First-principles data

DFT-r2SCAN predicts that tetragonal Ga₂GeTe (space group I4̄2d) has a r2SCAN electron-phonon coupling constant λ at a doping of 0.1 holes per atom of 0.43, an ω_log (r2SCAN, 0.1 holes/atom) of 12.5 meV, a superconducting critical temperature Tc at a hole doping of 0.1 per atom (anisotropic theory, r2SCAN) of 0.7 K and a r2SCAN-calculated critical temperature for superconductivity at a hole doping level of 0.1 per atom of 0.7 K.
DFT-r2SCAN predicts that defect chalcopyrite CdGa₂Te₄ has a r2SCAN electron-phonon coupling constant λ at a doping of 0.1 holes per atom of 0.45, an ω_log (r2SCAN, 0.1 holes/atom) of 7.3 meV, a superconducting critical temperature Tc at a hole doping of 0.1 per atom (anisotropic theory, r2SCAN) of 0.6 K and a r2SCAN-calculated critical temperature for superconductivity at a hole doping level of 0.1 per atom of 0.6 K.